Computed values

Within r²SCAN with a full core hole, an O atom (of a hydroxyl; neighbours Zn at 2.11 Å (which has 4 O), In at 2.28 Å (6 O), In at 2.37 Å (6 O); H at 0.975 Å; 0.97 Å from the defect) at interstitial H (charge +1; as a hydroxyl; nearest metals Zn at 2.5 Å, Zn at 2.5 Å, In at 2.8 Å, In at 2.8 Å and Ga at 2.9 Å) in amorphous InGaZnO4 of low density (5.24 g/cm³) (remark: such values missed their lab check; a learned potential made the glass; includes a lasting rearrangement of the glass) is found to have an O K-edge XAS onset shift vs. the same atom in the defect-free structure of 1.77 eV and a ΔE_centroid (O K-edge XAS, relative to the same atom without the defect) of 0.91 eV.

a ZrSSe/HfSe2 van der Waals bilayer in AbC CbA stacking, upper ZrSSe layer with S facing HfSe2, Se facing vacuum and Zr in between (sites lettered from the bottom, anions in capitals, strained to a common lattice) was studied in LDA (remark: not checked against measurements; rough, as the gap is nearly or fully closed), where its E_tot − E_tot(AbC AcB stacking) equals 46.86 meV per unit cell, its vdW gap d_vdW (atomic plane to atomic plane) equals 3.393 angstrom and its potential step (top vacuum minus bottom vacuum) equals -172.6 mV.